At the r2SCAN+rVV10//rev-vdW-DF2 level, Al(acac)Cl* dissociation to AlCl* and acac* on Al/Co-terminated CoAl(110) (acac: acetylacetonate) (remark: this method puts whole depositions too far uphill; the program warned about an electronic state; the slab's lower magnetic state isn't used) shows a reaction energy at infinite separation of the adsorbed species of 0.40 eV.
At the optB88-vdW//rev-vdW-DF2 level, the reaction Mo(N(CH3)2)4* + O* → Mo(CH3NCH2)(N(CH3)2)3* + OH* on Mo(111) (remark: this method puts whole depositions too far uphill) shows a reaction energy at infinite separation of the adsorbed species of -0.34 eV.
At the r2SCAN+rVV10//rev-vdW-DF2 level, dissociation of cyclo[C(CH2CH3)(SiH)CHCHCHCH]* into cyclo[C(CH2CH3)(Si)CHCHCHCH]* and H* on the Ni-terminated (100) slab of δ-Ni2Si (b < a < c) (remark: not checked against measurements) shows a reaction energy at infinite separation of the adsorbed species of -0.20 eV.
According to optB88-vdW//rev-vdW-DF2, the reaction NiCl* → Ni* + Cl* on Al/Ni-terminated NiAl(110) precovered with 7.5 AlCl per nm² (supercell area of 0.94 nm²) (remark: this method puts whole depositions too far uphill; the layer rearranges into a higher form than its reference, and a lower one may exist; an adsorbed state may be short-lived) has a reaction energy at infinite separation of the adsorbed species of -0.45 eV.
At the rev-vdW-DF2//r2SCAN+rVV10 level, the reaction [C2H3O2]* + RuCpEt(CO)2 → [C2H3O2]Ru(C5H5)Et(CO)* + CO (RuCpEt(CO)2 = dicarbonyl(cyclopentadienyl)(ethyl)ruthenium) at a full inhibitor layer of acetic acid (bound by AcOH + NH2* → C2H3O2* + NH3; 4.3 per nm²) on a-Si3N4 with 4.3 NH2/nm² and 4.3 NH/nm² (surface cell area 1.16 nm²) (remark: not checked against measurements; its edge-sharing tetrahedra may be unusually reactive; one patch of a glass that a learned potential made; the separated products may be too high; the slab has a lower form) shows a reaction energy including product desorption, relative to the separated reactants of 1.32 eV.
According to rev-vdW-DF2 on r2SCAN+rVV10 geometries, the reaction Si-F + H2O → Si-OH + HF of one molecule with one Si-F bond in 7 at.% F-doped silica glass (SiOF) modeled as Si36F8O68 (one 1.58 Å bond taken as typical, bond lengths at the attacked Si: 1.58 Å to F and 1.60, 1.61, 1.61 Å to O, outgoing F attached to 1 Si) (remark: the same calculation in r2SCAN+rVV10 missed its lab check on reaction energies; the glass is a bond-switching model) has a reaction energy (relative to the gas-phase molecule and pristine glass, by-product in the gas phase, negative if exothermic) of 0.24 eV.
According to optB88-vdW//rev-vdW-DF2, the reaction (CH3)3CN* → CH3C(CH2)(CH3)N* + H* on Si-terminated Mo3Si(110) (remark: not checked against measurements) has a reaction energy at infinite separation of the adsorbed species of 0.37 eV.
According to optB88-vdW//rev-vdW-DF2, the Langmuir–Hinshelwood step cyclo[C(CC)CCHCCHCH](a) + O(a) → cyclo[C(CC)CCCCHCH](a) + OH(a) over Ru(10-11) (remark: not checked against measurements) has a reaction energy at infinite separation of the adsorbed species of 0.89 eV.
According to r2SCAN+rVV10, the reaction MoO2Cl2 → MoO2Cl* + Cl* at a full inhibitor layer of butanethiol (bound by BuSH → C4H9S* + H*; 0.8 per nm²) on clean amorphous HfO2 (surface cell area 1.19 nm²) (remark: not checked against measurements; one patch of a glass that a learned potential made) has a reaction energy from the separated reactants to the adsorbed products of -2.40 eV.
According to r2SCAN+rVV10, the reaction Si2H6 → SiH2(SiH3)* + H* (opening one of the surface's Si-Si bonds) on Si(100)-(2×1) with Cl-Si-Si-Cl surface dimers (one Cl per dimer atom) (surface cell area 1.18 nm²) (remark: not checked against measurements) has a reaction energy from the separated reactants to the adsorbed products of 0.65 eV.
According to r2SCAN+rVV10//rev-vdW-DF2, the reaction CH3CH2C(O)CHCCC* + O* → CH3CHC(O)CHCCC* + OH* on Ir(211) (remark: not checked against measurements) has a reaction energy at infinite separation of the adsorbed species of -0.33 eV.
According to rev-vdW-DF2, the reaction CH2CHCCH2* + O* → CH2CCHCH* + OH* on Rh(111) (remark: not checked against measurements) has a reaction energy at infinite separation of the adsorbed species of 0.20 eV.
According to r2SCAN+rVV10//rev-vdW-DF2, the reaction IrH(PF3)* → Ir(PF3)* + H* on Al/Ir-terminated IrAl(110) (remark: this method puts whole depositions too far uphill) has a reaction energy at infinite separation of the adsorbed species of 0.23 eV.
At the r2SCAN+rVV10 level, the reaction HfCl4 → HfCl3* + Cl* at a full inhibitor layer of ethanethiol (bound by EtSH → C2H5S* + ½ H2; 6.1 per nm²) on clean (111) surface of copper (surface cell area 1.48 nm²) (remark: not checked against measurements; a product has no bond to the surface, and might desorb; includes a rearrangement of the surface; the inhibitors move aside, over an unknown barrier) shows a reaction energy from the separated reactants to the adsorbed products of 0.04 eV.
According to r2SCAN+rVV10//rev-vdW-DF2, the reaction H2* + F* → HF* + H* on Ru/Si-terminated CsCl-type RuSi(110) (remark: not checked against measurements) has a reaction energy at infinite separation of the adsorbed species of 0.84 eV.
According to r2SCAN+rVV10, the reaction O-H* + O-Si(nPr)(OMe)2* → (O)2Si(nPr)(OMe)* + MeOH (later ligand exchange; following O-H* + Si(nPr)(OMe)3 → O-Si(nPr)(OMe)2* + MeOH; the grafted Si is bonded to one O of the surface) on a-SiO2 with 4.1 OH/nm² (1.45 nm² supercell) (remark: not checked against measurements; one patch of a glass that a learned potential made) has an E_rxn to fully separated products of 0.70 eV, a ΔE_r to the adsorbed product state, prior to desorption of 0.35 eV and an E_des of the gaseous product of 0.35 eV.